r2SCAN predicts that Ni2Ga2N [P4/mmm] has a formation energy per atom of 0.36 eV atom⁻¹.

PBE predicts that rock salt NbC has a crystallographic density Dx of 7.738 g/cm3, a mean nearest-neighbour distance of 2.241 Å, a cell parameter a of 4.482 Å and a C-site bond length averaged over the 6 nearest neighbours of 2.241 Å. Experiment gives it a density of 7.8 g/cm³ (fcc, pyrolytic deposit) and a = 4.469 Å (B1 (NaCl), MC_x).

optB86b-vdW predicts that zinc-blende CdTe [F-43m] has a GH of 12.49 GPa, a VRH Young's modulus of 33.82 GPa, a C11 of 48.54 GPa, a C12 of 33.68 GPa and a C44 of 17.68 GPa. Measurements on it find a shear modulus of 14 GPa (polycrystal, 298 K), a Young's modulus of 37 GPa (zincblende), a C11 of 53.3 GPa (zinc blende), a C12 of 36.8 GPa (298 K) and a C44 of 20 GPa (single crystal).

PET-OMAD-S (machine-learned potential) gives orthorhombic SnAsGe2 [Pmm2] (at 4 GPa) a volume of 19.8 Å³/atom.

RPBE gives TiCoCu2 [Pmmm] a magnetization M of 0.11 Bohr magnetons per atom.

PET-OMat-S+D3(BJ) (machine-learned potential) predicts that trigonal Ti2Sn2S7Se [P3m1] has a lowest optical phonon frequency at Γ (imaginary shown as negative) of -34.94 1/cm.

PBEsol+D3 predicts that trigonal AlGaCu2O4 [P-3m1] ((0001) in-plane biaxial strain of +3%) has an elastic strain energy of 17.93 meV atom⁻¹ and a mean biaxial stress (tension positive) of 8.638 GPa.

PBEsol predicts that an ultrathin sheet of VWS2Te2 has a computed band gap Eg of 0.00 eV.

PW91 predicts that L12 Pt3Fe [Pm-3m] (remark: not the ground state) has a bulk elastic modulus of 223 GPa.

PBEsol gives LiAlPF [P63mc] a computed band gap Eg of 1.64 eV.

MACE-MPA-0 (machine-learned potential) predicts that Ag5PS4 [Cmc21] has a lowest optical phonon frequency at Γ (imaginary shown as negative) of 18.62 1/cm.

PBEsol predicts that monoclinic InSc2Y3N6 [P2/m] has an electron effective mass of 0.23 m₀.